Calculated properties

Compound; Functional; Remark; Result
In0.0625Al0.875Ga0.0625As–Zn0.375Cd0.0625Mg0.5625S0.75Se0.125Te0.125 heterointerface (substrate: Ge(110)); HSE06 + SOC; -; "VBO (first layer relative to the second layer) 1.061 eV; calculated band gap E_g of the first layer 1.886 eV; calculated band gap E_g of the second layer 2.977 eV"
SrSnO3/CaZr0.25Sn0.75O3 on SrSnO3(001); a dielectric-dependent hybrid + SOC; -; "VBO (first layer relative to the second layer) 0.080 eV; calculated band gap E_g of the first layer 4.281 eV; calculated band gap E_g of the second layer 5.450 eV"
CdS0.375Se0.625–In0.3125Ga0.6875P0.125Sb0.875 heterointerface (substrate: InAs(110)); HSE06 + SOC; -; "VBO (first layer relative to the second layer) -1.649 eV; calculated band gap E_g of the first layer 1.527 eV; calculated band gap E_g of the second layer 0.426 eV"
β-AlGaO3/β-Ga2O3 on β-AlGaO3(001); a dielectric-dependent hybrid + SOC; this method failed a lab check: barrier for holes; VBO (first layer relative to the second layer) -0.099 eV